First-principles data

VTaC2 (R-3m) / PET-MAD-S 1.6 (machine-learned potential) / volume: 10.0 Å³ per atom
Ni4TiSi3 (R3) / AM05 / volume: 11.7 Å³ per atom
BaSrRuO4 (I4mm) / MACE-MPA-0 (machine-learned potential) / volume: 15.0 Å³ per atom
GaHg (P213) / PET-OMat-S (machine-learned potential) / volume: 23.5 Å³ per atom
GaAl2As3 (Imm2) / PBE / volume: 23.7 Å³ per atom
RuNiSi4 (P4/mmm) / PBE / volume: 14.3 Å³ per atom
KNaTaAsO6 (F-43m) / r2SCAN / volume: 11.1 Å³ per atom
BaSrZr2O6 (Fm-3m) / PBE / volume: 14.8 Å³ per atom
Ba3CdGe4Si (Cm) / PBEsol / volume: 26.7 Å³ per atom
HfTiO4 (C2/m) / r2SCAN / volume: 13.1 Å³ per atom
ScGe2NbO8 (I-4m2) / LDA / volume: 10.9 Å³ per atom
Bi7Si (Pm-3m) / PET-OMat-S (machine-learned potential) / volume: 33.3 Å³ per atom